DFT results

silver gallium telluride [R3m, rhombohedral] by MS0 → formation energy -0.20 eV per atom; vs experiment: AgGaTe2 (I-42d): formation enthalpy -140.2 kJ/mol, or -0.3633 eV/atom
AsSeBr [R3m] by HSE06+D3(BJ) → formation energy -0.35 eV per atom
CaLiScIn [F-43m, cubic] by SOGGA → formation energy -0.23 eV per atom
Cs4TlI5 [I4] by optB88-vdW (remark: doubtful: it includes the strain energy of another functional's geometry) → formation energy -1.68 eV per atom